DFT results

* trigonal La2AlBr3 (P-3m1): r²SCAN, for the best-conducting or the mean polarisation (remark: above a zero of ε1 at 1.01 eV that is too damped to count) first plasmon energy E_p (best-conducting or mean polarisation) 9.64 eV
* tetragonal Lu5Co3 (P4/ncc): DFT-r2SCAN mean atomic volume 20.5 Å³ per atom
* tetragonal MgB2Se4 (I-4), bands: hse06, direction: fastest, kelvin: 300, field: 100, length: 50: ensemble Monte Carlo (on r²SCAN's valleys corrected by HSE06) peak electron drift velocity 0.88 10⁷ cm/s, field strength at which the electron drift velocity rises to 90% of its maximum 160 kV/cm, drop in electron drift velocity from its peak to its value at twice the peak field 18 %, electron v_d (100 kV/cm) 0.60 10⁷ cm/s, average electron energy at 100 kV/cm 0.060 eV, electron ⟨v⟩ over the first 50 nm travelled at F = 100 kV/cm 0.58 10⁷ cm/s
* kotulskite (PdTe) (P63/mmc): DFT-r2SCAN percentage of the positive CTE contribution offset by negative-Grüneisen modes at 300 K (r2SCAN) 0.00 %, α_V/3 at 300 K (r2SCAN, full QHA) 16.6 10⁻⁶/K
* hexagonal Mg2InB2 (P-6m2): phonons alone in PBEsol, at 300 K 300 K mean free path of conduction electrons 19.8 nm
* orthorhombic Ba2SrOs3Ir3B6 (F222): DFT-r2SCAN K_0 167 GPa
* trigonal Ba3CaMg5Bi6 (P31m): DFT-r2SCAN formation enthalpy -0.85 eV atom⁻¹
* MgVO2 (R-3m), temperature: 300, grain: 20: Boltzmann equation in r²SCAN+U (remark: without scattering by spins) directionally averaged κ_L at 300 K (BTE, r2SCAN+U) 37.22 W/mK, lowest directional κ_L at 300 K (r2SCAN+U, phonon BTE) 30.72 W/mK, lattice thermal conductivity anisotropy κ_max/κ_min at 300 K (r2SCAN+U, BTE) 1.32, orientationally averaged lattice contribution to the thermal conductivity for a crystallite size of 20 nm at 300 K (DFT+U, r2SCAN functional) 13.2 W/mK
* orthorhombic Hf2Ti3GeO12 (Cmm2): DFT-HSE06 calculated smallest direct band-gap energy E_g,dir 3.77 eV
* NbSiO3N (Ima2): DFT-HSE06 calculated band gap 3.50 eV
* orthorhombic MoO(OH) (Pmn21): HSE06, on the structure from r²SCAN+U electronic contribution to the dielectric constant 5.04
* Nd3ON2 (Immm), (001) surface: DFT-r2SCAN surface energy σ 0.97 J/m²
* tetragonal Na2PtH4 (I4/mmm): DFT-HSE06 calculated band gap 3.21 eV
* HgMoTe2 (P-6m2): r²SCAN+rVV10 volumetric mass density 8.53 g/cm3, formation energy ΔE_cp relative to the most competing phases 26 meV/atom, E_coh per atom 3.11 eV atom⁻¹
* rhombohedral HfZrC (R-3m): r²SCAN, from the Fermi surface mean free-carrier plasma frequency ω_pl 2.68 eV
* tetragonal Cu2BeSnS4 (I-42m): DFT-r2SCAN calculated band gap 0.33 eV